First-principles data

Compound & Symmetry & Functional & Magnitude of the largest Mn magnetic moment within atomic spheres [μB] \\
\hline
AuMn$_{2}$I$_{8}$ & C2/m & HSE06 hybrid DFT & 4.45 \\